DFT results

We ran r²SCAN on monoclinic AgBSe2 (C2/c, monoclinic) and found that its hole mass (at 10° from c) is 0.84 m_e, its hole mass (along b) is 1.1 m_e and its hole mass (at 10° from the normal to the bc plane) is 2.2 m_e.
We ran r²SCAN + spin-orbit coupling on triclinic C16H12O5 (P-1, triclinic) and found that its valence spin splitting is 0.00 meV, its valence spin splitting coefficient α is 0.00 eV Å, its conduction spin splitting is 0.00 meV and its conduction spin splitting coefficient α is 0.00 eV Å.